Simulation summary

- Sr₂PdIn₃ in Cm: r²SCAN V/N 27.7 Å³/atom
- Ba₂Y₂O₅ in C2/m, point defect Mo(Y): the study of a defect in HSE06 (with r2SCAN's lattice and size correction) donor level below the CBM (HSE06) 1.17 eV, HSE06-calculated depth ΔE of the deepest defect level from the closer of Ec and Ev 1.69 eV
- ScTi₂N₂ in P3̄m1: r2SCAN+rVV10 mass per unit volume 4.67 g/cc, energy relative to competing phases 115 meV per atom, cohesive energy of the solid 6.42 eV atom⁻¹, electronic DOS g(EF) 0.53 per eV per atom
- beta-vanadium pentoxide, point defect Ti(V): r2SCAN+rVV10, against HSE06's band edges donor ionization energy 1.86 eV, EA − EV 1.03 eV, trap depth of the deepest defect level, relative to the nearest band edge 1.03 eV, peak emission energy Eem of the defect 1.58 eV, classical capture barrier 0.81 eV